| Crystal | System | Functional | Remark | Base-10 logarithm of the per-site reverse rate constant in s⁻¹ at 300 °C and unit coverages |
|---|---|---|---|---|
| reaction Ti(N(CH3)2)2Cl2* + SiH3* → Ti(N(CH3)2)2Cl* + SiH3Cl* on Si-terminated C54-TiSi2(111) | - | harmonic transition-state theory on rev-vdW-DF2 | this method missed its lab check on barriers; a pose with a barely broken bond is lower | 7.9 |
| C2H2* → CHC* + H* on Mo(110) precovered with 10.7 O/nm² | 1.12 nm² cell | harmonic transition-state theory on RPBE//rev-vdW-DF2 | the layer rearranges into a lower form than its reference; the layer has a lower arrangement that the search missed; the layer rearranges into a higher form than its reference, and a lower one may exist | 4.9 |
| reaction Al(CH3)2* + TaCl5* → Al(CH3)2Cl* + TaCl4* on the Al-terminated Al3Ta(110) surface | - | harmonic transition-state theory on optB88-vdW//rev-vdW-DF2 | the same calculation in rev-vdW-DF2 missed its lab check on barriers; the program warned about an electronic state | 0.8 |
| surface reaction SiFCH3_ads → CH3_ads + SiF_ads on tetragonal MoSi2(112), Si termination | - | harmonic transition-state theory on RPBE//rev-vdW-DF2 | the surface itself rearranges | 0.5 |